First-principles data

| Formula | Theory | Remark | Reaction energy at infinite separation of the adsorbed species [eV] |
|---|---|---|---|
| SiH2CH3* → SiHCH3* + H* on W(110) | RPBE//rev-vdW-DF2 | not checked against measurements | -0.38 |